DFT results

Q: What does vdW-DF2 give for ThOHCl (space group No. 166)?
A: The directional harmonic mean hole mass ⟨1/m<sub>h</sub>*⟩⁻¹ is 0.994 m_0, the G<sub>Hill</sub> is 26.02 GPa, the polycrystalline Young's modulus (Hill) is 65.31 GPa, the elastic constant C<sub>11</sub> is 155.0 GPa and the elastic constant C<sub>12</sub> is 42.06 GPa.

Q: What does HLE16 give for Sr2KTl3O4 (space group Cm)?
A: The directional harmonic mean hole mass ⟨1/m<sub>h</sub>*⟩⁻¹ is 0.919 m_0.

Task: estimate the PBEsol result for Cd<sub>4</sub>HgS<sub>4</sub>Te (space group No. 44) (remark: doubtful: the gap is so narrow that the bands may be inverted).
Answer: directional harmonic mean hole mass ⟨1/m<sub>h</sub>*⟩⁻¹ 0.123 m_0

Q: What does r2SCAN give for Cs<sub>2</sub>InGaH<sub>4</sub> (space group No. 38)?
A: The directional harmonic mean hole mass ⟨1/m<sub>h</sub>*⟩⁻¹ is 0.241 m_0.

Task: estimate the r2SCAN result for Rh<sub>4</sub>Sb<sub>3</sub>AsSe<sub>4</sub> (space group No. 146).
Answer: directional harmonic mean hole mass ⟨1/m<sub>h</sub>*⟩⁻¹ 0.351 m_0, largest normal-mode wavenumber at the simulation cell's Brillouin-zone center 253.2 cm^-1 and excess enthalpy over a mechanical mixture of P213 RhSbSe and P213 RhAsSe 18.87 meV/atom

Task: estimate the LDA+SOC result for LiScRhSb (space group No. 216).
Answer: directional harmonic mean hole mass ⟨1/m<sub>h</sub>*⟩⁻¹ 0.374 m_0

Q: What does rev-vdW-DF2 give for SnGe5S2Te4 (space group Cm)?
A: The directional harmonic mean hole mass ⟨1/m<sub>h</sub>*⟩⁻¹ is 0.340 m_0.

Q: What does optB88-vdW give for CdSrICl<sub>3</sub> (space group No. 160)?
A: The directional harmonic mean hole mass ⟨1/m<sub>h</sub>*⟩⁻¹ is 0.908 m_0, the G<sub>Hill</sub> is 6.98 GPa, the polycrystalline Young's modulus (Hill) is 18.87 GPa, the elastic constant C<sub>11</sub> is 37.92 GPa and the elastic constant C<sub>12</sub> is 22.52 GPa.

Task: estimate the r2SCAN result for InGa<sub>3</sub>Al<sub>2</sub>N<sub>6</sub> (space group No. 156).
Answer: directional harmonic mean hole mass ⟨1/m<sub>h</sub>*⟩⁻¹ 0.683 m_0

Q: What does HISS give for B<sub>2</sub>Al<sub>2</sub>NAs<sub>3</sub> (space group No. 5)?
A: The directional harmonic mean hole mass ⟨1/m<sub>h</sub>*⟩⁻¹ is 0.288 m_0.

Task: estimate the LDA result for LiTiIrSn (space group No. 216).
Answer: directional harmonic mean hole mass ⟨1/m<sub>h</sub>*⟩⁻¹ 0.798 m_0, G<sub>Hill</sub> 78.68 GPa, polycrystalline Young's modulus (Hill) 205.1 GPa, elastic constant C<sub>11</sub> 240.7 GPa and elastic constant C<sub>12</sub> 140.8 GPa

Task: estimate the r2SCAN result for Ba<sub>3</sub>Zr<sub>2</sub>PbO<sub>9</sub> (space group No. 164) (remark: doubtful).
Answer: directional harmonic mean hole mass ⟨1/m<sub>h</sub>*⟩⁻¹ 1.258 m_0

Task: estimate the r2SCAN result for RbAlSe<sub>2</sub> (space group No. 166).
Answer: directional harmonic mean hole mass ⟨1/m<sub>h</sub>*⟩⁻¹ 0.573 m_0

Task: estimate the r2SCAN result for LiScTe<sub>2</sub> (space group No. 164).
Answer: directional harmonic mean hole mass ⟨1/m<sub>h</sub>*⟩⁻¹ 0.293 m_0

Q: What does r²SCAN+rVV10 give for Al6PAs5 (space group P-4m2)?
A: The directional harmonic mean hole mass ⟨1/m<sub>h</sub>*⟩⁻¹ is 0.281 m_0.

Task: estimate the r2SCAN result for Cs2AgAuCd2Se4 (space group C2/m).
Answer: directional harmonic mean hole mass ⟨1/m<sub>h</sub>*⟩⁻¹ 0.802 m_0, largest normal-mode wavenumber at the simulation cell's Brillouin-zone center 231.8 cm^-1 and excess enthalpy over a mechanical mixture of Cmme CsAuCdSe<sub>2</sub> and Cmme CsAgCdSe<sub>2</sub> -2.719 meV/atom

Q: What does r2SCAN give for Zn2SnGeAs4 (space group I-4)?
A: The directional harmonic mean hole mass ⟨1/m<sub>h</sub>*⟩⁻¹ is 0.081 m_0.

Task: estimate the r2SCAN result for PbGe<sub>2</sub>Te<sub>3</sub> (space group No. 8).
Answer: directional harmonic mean hole mass ⟨1/m<sub>h</sub>*⟩⁻¹ 0.226 m_0, G<sub>Hill</sub> 16.45 GPa, polycrystalline Young's modulus (Hill) 41.17 GPa, polycrystalline Poisson's ratio ν (Hill average) 0.251 and longitudinal wave velocity of the polycrystalline aggregate 2.758 km/s

Q: What does EV93 give for MgCd<sub>2</sub>PClI<sub>2</sub> (space group No. 6) (remark: doubtful)?
A: The directional harmonic mean hole mass ⟨1/m<sub>h</sub>*⟩⁻¹ is 0.511 m_0.

Q: What does PBEsol give for YAlSi<sub>2</sub>O<sub>7</sub> (space group No. 5) (remark: doubtful)?
A: The directional harmonic mean hole mass ⟨1/m<sub>h</sub>*⟩⁻¹ is 2.546 m_0.

Task: estimate the LDA result for CaBi<sub>2</sub>ZrO<sub>6</sub> (space group No. 146) (remark: doubtful).
Answer: directional harmonic mean hole mass ⟨1/m<sub>h</sub>*⟩⁻¹ 3.081 m_0

Q: What does PBEsol give for Mg<sub>2</sub>Cd<sub>3</sub>HgTe<sub>6</sub> (space group No. 156)?
A: The directional harmonic mean hole mass ⟨1/m<sub>h</sub>*⟩⁻¹ is 0.156 m_0, the G<sub>Hill</sub> is 13.19 GPa, the polycrystalline Young's modulus (Hill) is 35.62 GPa, the elastic constant C<sub>11</sub> is 61.73 GPa and the elastic constant C<sub>12</sub> is 31.33 GPa.

Task: estimate the mBJ result for SrFe<sub>2</sub>O<sub>6</sub> (space group No. 162) (remark: not the ground state; doubtful).
Answer: directional harmonic mean hole mass ⟨1/m<sub>h</sub>*⟩⁻¹ 1.806 m_0

Task: estimate the PBEsol result for BaSr3SSe3 (space group Pmmm).
Answer: directional harmonic mean hole mass ⟨1/m<sub>h</sub>*⟩⁻¹ 0.439 m_0, G<sub>Hill</sub> 28.11 GPa, polycrystalline Young's modulus (Hill) 69.94 GPa, largest normal-mode wavenumber at the simulation cell's Brillouin-zone center 193.4 cm^-1, excess enthalpy over a mechanical mixture of Pmmm Ba<sub>4</sub>SSe<sub>3</sub> and Pmmm Sr<sub>4</sub>SSe<sub>3</sub> 14.75 meV/atom and polycrystalline Poisson's ratio ν (Hill average) 0.244